DFT results

formula & space group & case & method & remark & result \\
\hline
YRh$_5$SnP$_2$ & P4/mmm & Si substitutional on Sn, substitution level 1/4 & SG4 & doubtful: it includes the strain energy of another functional's geometry & substitution energy E$_{sub}$ 0.27 eV \\
Mg$_2$LaAu$_4$Zn & R$\bar{3}$m & (10$\bar{1}$0)-oriented surface, film thickness 6.5 Å & PBEsol & - & workfunction 3.59 eV \\
MgCu6Al & P-6m2 & - & WC & - & density of electronic states g(E) within roughly 0.4 eV on either side of the Fermi level 0.293 states/eV per atom \\
Al$_3$AsSb$_2$ & I$\bar{4}$m2 & (100)-oriented surface, film thickness 8.5 Å & HISS & - & theoretical electronic band gap 1.57 eV \\
Y$_4$SiSeS$_2$ & P2/m & - & LDA & - & density of electronic states g(E) within roughly 0.4 eV on either side of the Fermi level 0.344 states/eV per atom \\
Pd$_5$AuIn$_4$ & P4/mmm & Li substitutional on Au, substitution level 1/4 & r2SCAN & - & substitution energy E$_{sub}$ -0.70 eV \\
MnFe$_2$Ni$_3$ & P4/nmm & (100)-oriented surface, film thickness 3.5 Å & HSE06 & - & net magnetic moment μ 2.19 μB per atom \\
KHBr2 & I4/mcm & - & r2SCAN & - & orientationally averaged effective hole mass (harmonic average) 1.069 m_e \\